Within DD-PBE0 on HSE06 geometries, a Sc_Si-B_C pair in 4H-silicon carbide (P6₃mc) (4H polytype, charge -1, spin 1/2, on the hexagonal site of C and the quasi-cubic site of Si, about Cs symmetry, nucleus: C with 4 Si at 1.86 to 1.90 Å, 2.82 Å from the atom with the most spin, mean of 2 alike) is found to have an isotropic ¹³C hyperfine coupling a of 23.8 MHz, an axial ¹³C hyperfine coupling b (A∥ = a + 2b) of 4.41 MHz and a net spin on the atom (in its Voronoi cell) of 0.044 electrons. An O_C-O_C pair in diamond (carbon) (charge +1, spin 1/2, about Cs symmetry, nucleus: C with 3 C at 1.47 to 1.49 Å, with the most spin) was studied in r2SCAN on HSE06 geometries (remark: in a test radical the isotropic part was over 25% off the all-electron value), where its isotropic ¹³C hyperfine coupling a equals 217 MHz and its axial ¹³C hyperfine coupling b (A∥ = a + 2b) equals 78.1 MHz.